{"compound": "BaAg₂SiSe₄", "space_group": "I-42m", "system": "(001) surface, top layer half a layer of Ag, then 2 Se, from the bulk band edges", "method": "HSE06", "electron affinity [eV]": 3.83}